| Crystal | System | Functional | Remark | Initial-state Bader charge of Zr (no core hole) [e] | Bader charge on Zr in the core-hole state, including the charge of the hole [e] |
|---|---|---|---|---|---|
| clean m-ZrO2(-111) | surface Zr atom (bonded to 6 O, and to F of the adsorbate; 1.2 Å below the adsorbate-free surface's top heavy atom) beside reacted F2 (split into 2 × F (on Zr)), areal coverage of 0.75 per square nanometer | r2SCAN on r2SCAN+rVV10 geometries | other products may be lower | 2.65 | 2.69 |